DFT results

Task: estimate the r²SCAN, of the electrons alone, at long wavelengths result for Hf3GeO8 (space group P-43m).
Answer: birefringence Δn 0.000 and refractive index (RI) 2.142

Q: What does HSE06 hybrid DFT give for orthorhombic CuCa2H5 (space group Ama2)?
A: The calculated smallest direct band-gap energy Eg,dir is 3.71 eV.

Task: estimate the r²SCAN+rVV10 result for a (061)-oriented orthorhombic K2AgHF2I2 surface (space group C222_1).
Answer: surface energy γ 0.3 J/m^2

Q: What does r²SCAN+rVV10 give for trigonal MgSi4C4O (space group P3m1)?
A: The shear modulus μ is 178 GPa and the modulus of elasticity is 417 GPa.

Task: estimate the r2SCAN meta-GGA result for hexagonal InBaI3 (space group P6_3/m).
Answer: formation energy -1.5 eV/atom

Task: estimate the r2SCAN meta-GGA result for triclinic CsC8Te (space group P-1).
Answer: density 2.94 g/cm^3, E_hull (compound itself excluded from the hull) 41 meV atom⁻¹, atomization energy per atom 6.56 eV/atom and total density of states (TDOS) at EF 0.16 per eV per atom

Q: What does r²SCAN+rVV10 give for rhombohedral Hf3InS6 (space group R-3m)?
A: The mean atomic volume is 23 Å3/atom.

Task: estimate the r2SCAN meta-GGA result for Gd3Mg2Si3O11N (space group I-4) (remark: the magnetic order is undecided).
Answer: magnetic moment 0.0 μB/atom

Task: estimate the a learned potential, on a structure that the potential relaxed and DFT didn't result for orthorhombic NiWB (space group Pnma).
Answer: volume after relaxation with a machine-learning interatomic potential instead of DFT 10.21 Å3/atom, formation energy from a machine-learning potential on its own relaxed structure without DFT relaxation -0.338 eV/atom and ML-potential decomposition energy (negative if stable, structure relaxed by the potential and not by DFT) 16 meV atom⁻¹

Q: What does r2SCAN meta-GGA give for orthorhombic TaTiGdO6 (space group P2_12_12_1) (remark: the magnetic order is undecided)?
A: The magnetic moment is 0.0 μB/atom.

Task: estimate the r2SCAN meta-GGA result for rhombohedral Be4Au3Cu (space group R3).
Answer: B0 155 GPa

Q: What does DFT (PBEsol) give for a (0001)-oriented rhombohedral Au2Ti3C2 surface (space group R-3m)?
A: The WF is 3.9 eV.

Q: What does r²SCAN+rVV10 give for cubic GaLa3N (space group Pm-3m)?
A: The B0 is 72 GPa.

Q: What does r2SCAN meta-GGA give for a (011)-oriented orthorhombic Mg2Cu8Li2As4S13 surface (space group I222)?
A: The surface energy γ is 0.5 J/m^2.

Q: What does r2SCAN meta-GGA give for the (131) surface of Ba2PtAu2 (space group Cmcm)?
A: The surface energy γ is 0.5 J/m^2.

Task: estimate the r2SCAN meta-GGA result for Ca2AuAs2 (space group P-6m2) (remark: the magnetic order is undecided).
Answer: largest site-resolved magnetic moment 0.34 Bohr magnetons, saturation magnetization 0.05 T, spin polarization ratio at the Fermi energy (absolute value) 44 % and energetic preference for ferromagnetism over the lowest-lying alternative ordering 0.0 meV per magnetic atom